When CaNi₂O₅ [Pmmn, orthorhombic] (at 600 K) is calculated with r²SCAN+U, the upper cut-off frequency enclosing 50% of the integrated spectral thermal conductivity κ(ω) is 76 cm^-1 and the upper cut-off frequency enclosing 90% of the integrated spectral thermal conductivity κ(ω) is 225 cm^-1.